Simulation summary

compound	space group	functional	result
CsMnI3	P63/mmc	r2SCAN+U+rVV10	nearest-neighbour Mn–I distance 2.91 Å; nearest-neighbour Cs–I distance 4.08 Å
Cu1 Ge1 La3 S7	#173	DFT (r2SCAN)	nearest-neighbour Ge–S distance 2.19 Å; nearest-neighbour Cu–S distance 2.25 Å; nearest-neighbour La–S distance 2.88 Å
BaMgSiO4	P63	DFT (r2SCAN)	nearest-neighbour Si–O distance 1.63 Å; nearest-neighbour Mg–O distance 1.92 Å; nearest-neighbour Ba–O distance 2.71 Å
Ge2TeS2	Cc	r2SCAN+rVV10	nearest-neighbour Ge–S distance 2.21 Å; nearest-neighbour Ge–Te distance 2.57 Å
Ba1 Cu1 O6 Se2	#15	DFT (r2SCAN)	nearest-neighbour Se–O distance 1.68 Å; nearest-neighbour Cu–O distance 1.91 Å; nearest-neighbour Ba–O distance 2.73 Å
layered double perovskite BaLaCo2O6	-	DFT (r2SCAN)	nearest-neighbour Co–O distance 1.88 Å; nearest-neighbour La–O distance 2.63 Å; nearest-neighbour Ba–O distance 2.77 Å
CsTa3O6(SeO3)2	P-3m1	DFT (r2SCAN)	nearest-neighbour Se–O distance 1.72 Å; nearest-neighbour Ta–O distance 1.88 Å; nearest-neighbour Cs–O distance 3.35 Å
erbium(III) selenite (Er2(SeO3)3)	#2	DFT (r2SCAN)	nearest-neighbour Se–O distance 1.66 Å; nearest-neighbour Er–O distance 2.17 Å
La1 Mg2 N4 V1	#31	DFT (r2SCAN)	nearest-neighbour V–N distance 1.80 Å; nearest-neighbour Mg–N distance 2.07 Å; nearest-neighbour La–N distance 2.38 Å
perovskite LuGaO3	Pnma	DFT (r2SCAN)	nearest-neighbour Ga–O distance 1.97 Å; nearest-neighbour Lu–O distance 2.18 Å
O4 Pd1 Zn2	#74	DFT (r2SCAN)	nearest-neighbour Zn–O distance 1.93 Å; nearest-neighbour Pd–O distance 2.01 Å
In4 S1 Se3	#186	r2SCAN+rVV10	nearest-neighbour In–S distance 2.55 Å; nearest-neighbour In–Se distance 2.63 Å
Gd4 O12 Zr3	#1	DFT (r2SCAN)	nearest-neighbour Zr–O distance 2.06 Å; nearest-neighbour Gd–O distance 2.24 Å
Ba2 F2 Te1	#139	r2SCAN+rVV10	nearest-neighbour Ba–F distance 2.64 Å; nearest-neighbour Ba–Te distance 3.67 Å
α-thorium(IV) silicate	-	DFT (r2SCAN)	nearest-neighbour Si–O distance 1.64 Å; nearest-neighbour Th–O distance 2.38 Å
Ge1 S1 Se1	#25	r2SCAN+rVV10	nearest-neighbour Ge–S distance 2.25 Å; nearest-neighbour Ge–Se distance 2.36 Å
Fe1 O6 Pt1 Sb1	#163	r2SCAN+U	nearest-neighbour Sb–O distance 1.99 Å; nearest-neighbour Pt–O distance 2.01 Å; nearest-neighbour Fe–O distance 2.06 Å
BaMo4O8(PO4)2	I-42m	r2SCAN+U	nearest-neighbour P–O distance 1.54 Å; nearest-neighbour Mo–O distance 1.69 Å; nearest-neighbour Ba–O distance 2.89 Å
Ag1 O3 Te1	#11	DFT (r2SCAN)	nearest-neighbour Te–O distance 1.84 Å; nearest-neighbour Ag–O distance 2.24 Å
tin oxalate (SnC2O4)	#15	r2SCAN+rVV10	nearest-neighbour C–O distance 1.24 Å; nearest-neighbour Sn–O distance 2.23 Å
lithium tellurate (Li2TeO4)	#91	DFT (r2SCAN)	nearest-neighbour Te–O distance 1.84 Å; nearest-neighbour Li–O distance 1.94 Å
Ba2 Cu1 O7 Si2	#113	DFT (r2SCAN)	nearest-neighbour Si–O distance 1.60 Å; nearest-neighbour Cu–O distance 1.95 Å; nearest-neighbour Ba–O distance 2.64 Å
O6 Pt1 Sr2 Ti1	#87	DFT (r2SCAN)	nearest-neighbour Ti–O distance 1.94 Å; nearest-neighbour Pt–O distance 2.00 Å; nearest-neighbour Sr–O distance 2.60 Å
La3 N5 S2 Ta2	#139	DFT (r2SCAN)	nearest-neighbour Ta–N distance 1.95 Å; nearest-neighbour La–N distance 2.68 Å; nearest-neighbour Ta–S distance 2.74 Å